Calculated properties

1. Sc2HfIr9 [P4/mmm], point defect Cu_Ir (site 1 of 4), substitution level 1/18: r²SCAN DOS within ~0.4 eV of E_F 0.821 states/eV per atom
2. La2ScZn3Ga4 [C222]: GGA-PBEsol DOS within ~0.4 eV of E_F 0.459 states/eV per atom
3. Ta4CoP [P4/mcc], As substituting for P, 1 in 4: GGA-PBEsol DOS within ~0.4 eV of E_F 0.714 states/eV per atom
4. YSO [Cmce]: MACE-MPA-0 (machine-learned potential) bulk modulus K 98 GPa
5. cubic SnTe, point defect Co_Sn, substitution level 1/16: HSE total magnetization of the cell 3 μB, maximum site-projected spin moment 2.527 μB
6. TiTe [P4/nmm], 2D slab, layer number N = 1: HSE06+D3(BJ) computed E_gap 0.00 eV
7. LuScS2Br2 [Pmm2], 2D slab, layer number N = 1: r²SCAN computed minimum direct energy gap 2.673 eV
8. La2Au2Al(101) slab [P4/mbm], 10.8 Å slab: HSE DOS within ~0.2 eV of E_F 0.521 states/eV per atom
9. Nb3S4 [P63/m], point defect Fe_Nb, with 8.33% iron: GGA-PBEsol DOS within ~0.4 eV of E_F 0.405 states/eV per atom, electron spin polarization in an energy window around E_F 0.30 %, total magnetization of the cell 2.085 μB, maximum site-projected spin moment 2.272 μB
10. Ti2Ta4Nb(010) slab [P-1], 6.1 Å slab: r²SCAN E_surf 2.55 J/m^2
11. TaW3S7Te [P3m1], point defect Se_S (site 3 of 7), substitution level 1/28: HSE03 DOS within ~0.4 eV of E_F 0.187 states/eV per atom
12. CdHgZn2Te3Se [Pm]: r²SCAN formation enthalpy -0.51 eV per atom
13. ScCrO4 [Cmcm], Mo substituting for Cr, 1 in 6: r2SCAN+rVV10 (remark: doubtful: it includes the strain energy of another functional's geometry) ΔE_sub -1.03 eV
14. Mg2GeSiO6 [Cc]: r²SCAN computed E_gap 4.10 eV
15. hexagonal ZrO, point defect Lu_Zr (6-fold site), substitution level 1/18: r²SCAN lattice parameter along the a axis 5.314 Å, lattice constant c 3.170 Å, average nearest-neighbor distance at the 6-coordinate dopant site 2.287 Å, atomic volume change ΔΩ/Ω_0 0.405 %
16. HfTiNi2Cu2Ga2 [P-4m2], neutral Cu vacancy, 32-atom cell, from the pure elements: PET-OMat-S (machine-learned potential) defect formation energy 0.13 eV